DFT results

HfVO4 in P2/c, temperature: 300 by r²SCAN+U → share of the heat-carrying phonons' scattering that is by four-phonon collisions at 300 K by the Boltzmann equation in r2SCAN+U 4.0 %, free path beyond which half of the heat is carried at 300 K by the Boltzmann equation in r2SCAN+U 40.1 nm
Mg2VO3 in No. 139, temperature: 300 by r²SCAN+U → share of the heat-carrying phonons' scattering that is by four-phonon collisions at 300 K by the Boltzmann equation in r2SCAN+U 8.3 %, free path beyond which half of the heat is carried at 300 K by the Boltzmann equation in r2SCAN+U 37.2 nm, rise in the lattice thermal conductivity in r2SCAN+U at 300 K with one isotope of each element 4.39 %
Pb2Cu(PO4)2 in No. 2, temperature: 300 by r²SCAN+U → share of the heat-carrying phonons' scattering that is by four-phonon collisions at 300 K by the Boltzmann equation in r2SCAN+U 26.1 %, free path beyond which half of the heat is carried at 300 K by the Boltzmann equation in r2SCAN+U 5.8 nm
Mg4V2O9 in No. 165 by r²SCAN+U → share of the heat-carrying phonons' scattering that is by four-phonon collisions at 300 K by the Boltzmann equation in r2SCAN+U 11.5 %, rise in the lattice thermal conductivity in r2SCAN+U at 300 K with one isotope of each element 1.18 %
Gd3CuO6 in No. 2, temperature: 300, grain: 20 by r²SCAN+U → share of the heat-carrying phonons' scattering that is by four-phonon collisions at 300 K by the Boltzmann equation in r2SCAN+U 12.4 %, free path beyond which half of the heat is carried at 300 K by the Boltzmann equation in r2SCAN+U 19.9 nm
ScVO3 in No. 73, temperature: 300 by r²SCAN+U → share of the heat-carrying phonons' scattering that is by four-phonon collisions at 300 K by the Boltzmann equation in r2SCAN+U 2.1 %, free path beyond which half of the heat is carried at 300 K by the Boltzmann equation in r2SCAN+U 90.5 nm
Mn2CrSbO6 in No. 146, temperature: 300 by r²SCAN+U → share of the heat-carrying phonons' scattering that is by four-phonon collisions at 300 K by the Boltzmann equation in r2SCAN+U 7.7 %, free path beyond which half of the heat is carried at 300 K by the Boltzmann equation in r2SCAN+U 71.4 nm, rise in the lattice thermal conductivity in r2SCAN+U at 300 K with one isotope of each element 0.17 %
NiAsO3 in P-31m, temperature: 300 by r²SCAN+U → share of the heat-carrying phonons' scattering that is by four-phonon collisions at 300 K by the Boltzmann equation in r2SCAN+U 3.2 %, free path beyond which half of the heat is carried at 300 K by the Boltzmann equation in r2SCAN+U 88.5 nm
MgNiF6 in R-3 by r²SCAN+U → share of the heat-carrying phonons' scattering that is by four-phonon collisions at 300 K by the Boltzmann equation in r2SCAN+U 10.5 %
BaSm2CoO5 in Imm2, temperature: 300 by r²SCAN+U → share of the heat-carrying phonons' scattering that is by four-phonon collisions at 300 K by the Boltzmann equation in r2SCAN+U 17.3 %, free path beyond which half of the heat is carried at 300 K by the Boltzmann equation in r2SCAN+U 3.8 nm, rise in the lattice thermal conductivity in r2SCAN+U at 300 K with one isotope of each element 0.32 %
double perovskite Ba2NiMoO6, temperature: 300 by r²SCAN+U → share of the heat-carrying phonons' scattering that is by four-phonon collisions at 300 K by the Boltzmann equation in r2SCAN+U 7.0 %, free path beyond which half of the heat is carried at 300 K by the Boltzmann equation in r2SCAN+U 32.2 nm
SrV3O8 in No. 15, temperature: 300 by r²SCAN+U → share of the heat-carrying phonons' scattering that is by four-phonon collisions at 300 K by the Boltzmann equation in r2SCAN+U 9.0 %, free path beyond which half of the heat is carried at 300 K by the Boltzmann equation in r2SCAN+U 19.0 nm